PbAg2SrCl8 (P-1) by r2SCAN+rVV10 -> formation enthalpy -1.3 eV per atom
AgTeBr4 (Cccm) by r2SCAN+rVV10 -> formation enthalpy -0.4 eV per atom
SrPd2In (R-3m) by r²SCAN -> formation enthalpy -0.7 eV per atom
Ag2BaGeSeS3 (Cm) by r2SCAN+rVV10 -> formation enthalpy -0.9 eV per atom
Ba2MgRh (R3m) by r2SCAN+rVV10 -> formation enthalpy -0.2 eV per atom
V2FeK3O8 (P-3m1) by r2SCAN+U -> formation enthalpy -2.3 eV per atom
SnY5Te5 (C2/m) by r2SCAN+rVV10 -> formation enthalpy -1.6 eV per atom
C16H12FIO3S (P-1) by r2SCAN+rVV10 -> formation enthalpy -0.2 eV per atom
Au8Mg2Sc (C2/m) by r²SCAN -> formation enthalpy -0.5 eV per atom
Co11Tb3B4 (P6/mmm) by r²SCAN -> formation enthalpy -0.3 eV per atom
Ti3Ho2Si4 (P4_12_12) by r²SCAN -> formation enthalpy -0.9 eV per atom
TlCaCl3 (Cmcm) by r2SCAN+rVV10 -> formation enthalpy -2.2 eV per atom